We ran r2SCAN molecular dynamics on one impact of a neutral 5 eV Cl atom on Si(100)-2×1 fully covered by Cl-Si-Si-Cl dimers (incident at 0° to the surface normal, trajectory 1.91 Å and 0.14 Å from two Si atoms at 1.2 Å and 2.5 Å below the top respectively, 0 K slab, depth zero at the host's highest atom and increasing inward) (remark: one trajectory, not a mean) and found that its kinetic energy of the projectile (at 1.3 fs) is 5.28 eV, its kinetic energy of the projectile (at 13 fs) is 5.27 eV, its kinetic energy of the projectile (at 24.9 fs) is 4.99 eV, its kinetic energy of the projectile (at 37.2 fs) is 4.58 eV, its kinetic energy of the projectile (at 50 fs) is 4.35 eV and its kinetic energy of the projectile (at 62.9 fs) is 4.51 eV.